Calculated properties

When MoCrB₂ (space group Amm2, no. 38) is calculated with r²SCAN, the maximum on-site magnetic moment is 1.49 Bohr magnetons, the magnetization is 0.00 T, the abs((N_↑ − N_↓)/(N_↑ + N_↓)) at EF is 0.00 % and the min(E_non-FM) − EFM is -65 meV per magnetic atom.
We ran r²SCAN on Mg₈ZnIr₇F₄₈ (space group R3̄, no. 148) (remark: the magnetic order is undecided) and found that its maximum on-site magnetic moment is 0.62 Bohr magnetons, its magnetization is 0.13 T, its abs((N_↑ − N_↓)/(N_↑ + N_↓)) at EF is 100 % and its min(E_non-FM) − EFM is 2 meV per magnetic atom.
We ran r²SCAN+U+rVV10 on orthorhombic Ca₃Mn₂O₇ (space group Cmc2₁, no. 36) and found that its maximum on-site magnetic moment is 2.51 Bohr magnetons, its magnetization is 0.00 T and its min(E_non-FM) − EFM is -28 meV per magnetic atom.
We ran r²SCAN+rVV10 on TlGd₂CuSe₄ (space group Cmcm, no. 63) and found that its maximum on-site magnetic moment is 6.98 Bohr magnetons, its magnetization is 0.00 T and its min(E_non-FM) − EFM is -4 meV per magnetic atom.
We ran PBE0 on orthorhombic La2CoO4 (space group Cmce) and found that its maximum on-site magnetic moment is 2.52 Bohr magnetons, its magnetization is 0.00 T and its min(E_non-FM) − EFM is -65 meV per magnetic atom. In experiments on La2CoO4 (Cmce), the ordered moment is 2.9 μB (for Co).
We ran r²SCAN on Sc₂IrO₆ (space group P321, no. 150) and found that its maximum on-site magnetic moment is 1.15 Bohr magnetons, its magnetization is 0.00 T and its min(E_non-FM) − EFM is -54 meV per magnetic atom.
When MnPd₅ (space group P6̄2m, no. 189) is calculated with r²SCAN (remark: the magnetic order is undecided), the maximum on-site magnetic moment is 4.23 Bohr magnetons, the magnetization is 0.73 T, the abs((N_↑ − N_↓)/(N_↑ + N_↓)) at EF is 50 % and the min(E_non-FM) − EFM is 6 meV per magnetic atom.
When Ge₇TaTe₁₆ (space group I4̄, no. 82) is calculated with r²SCAN+rVV10, the maximum on-site magnetic moment is 0.35 Bohr magnetons, the magnetization is 0.00 T and the min(E_non-FM) − EFM is -14 meV per magnetic atom.
When KFeC6O6N3·4H2O (space group P2/c) is calculated with r²SCAN+rVV10, the maximum on-site magnetic moment is 3.68 Bohr magnetons, the magnetization is 0.00 T and the min(E_non-FM) − EFM is -5 meV per magnetic atom.
We ran r²SCAN on GdCd₅ (space group Cmmm, no. 65) and found that its maximum on-site magnetic moment is 7.28 Bohr magnetons, its magnetization is 0.00 T, its abs((N_↑ − N_↓)/(N_↑ + N_↓)) at EF is 0.00 % and its min(E_non-FM) − EFM is -35 meV per magnetic atom.
We ran r²SCANh on CrSn₇O₁₆ (space group R3̄, no. 148) (remark: the magnetic order is undecided) and found that its maximum on-site magnetic moment is 1.81 Bohr magnetons, its magnetization is 0.09 T and its min(E_non-FM) − EFM is 0.0 meV per magnetic atom.
We ran r²SCAN+U on MnHfF₆ (space group Fm3̄m, no. 225) and found that its maximum on-site magnetic moment is 4.29 Bohr magnetons, its magnetization is 0.00 T and its min(E_non-FM) − EFM is -1 meV per magnetic atom.